Computed values

Crystal  Space group  Functional  Remark  Result
Ta3Sn  Pm-3n  BEEF-vdW  -  density of states N(E) averaged over approximately EF ± 0.4 eV 1.008 states/eV per atom
CaIn2O4  Cmcm  SevenNet-0 (machine-learned potential)  -  cell volume per atom 13.1 Å³ per atom
hexagonal In2 Pt3  #194  HSE06  doubtful  density of states N(E) averaged over approximately EF ± 0.4 eV 0.153 states/eV per atom
tetragonal Co2 Pt1 W1  #119  PBEsol+DMFT  -  largest long-lived d-shell local moment in the paramagnetic state 0.557 Bohr magnetons; max. instantaneous d moment 1.525 Bohr magnetons; QP mass enhancement 1.674